Calculated properties

| crystal | symmetry | functional | DOS(E_F) [per eV per atom] |
|---|---|---|---|
| YZnGa | P63/mmc | r2SCAN meta-GGA | 0.39 |
| Ta3Nb4In | P4/mmm | r2SCAN meta-GGA | 1.01 |
| Hf3In | I4/mmm | r2SCAN meta-GGA | 0.74 |
| SrIrP | P2_13 | r2SCAN meta-GGA | 0.21 |
| CaZn4Ga3 | P4/mmm | r2SCAN meta-GGA | 0.28 |
| MgInSi | P2_1/m | r2SCAN meta-GGA | 0.26 |
| Cu3Au5 | P4/mmm | r2SCAN meta-GGA | 0.28 |
| SrIrPdSn2 | P4/nmm | r2SCAN meta-GGA | 0.51 |
| TiNiRhPd | Pmmm | r2SCAN meta-GGA | 0.48 |
| Sr4MgPd | C2/c | r2SCAN meta-GGA | 0.80 |
| Ba2Pd2Ga3 | C2/m | r2SCAN meta-GGA | 0.50 |
| Ti2Fe2CoPtAl2 | P-4m2 | r2SCAN meta-GGA | 0.33 |
| Ba2Pt4Zn3Ge | P-4m2 | r2SCAN meta-GGA | 0.55 |
| TiNbNi6 | P-6m2 | r2SCAN meta-GGA | 0.52 |
| Ba2Zn4InGa3 | P-4m2 | r2SCAN meta-GGA | 0.44 |
| NiIrAsO6 | P-31c | r2SCAN+U | 0.14 |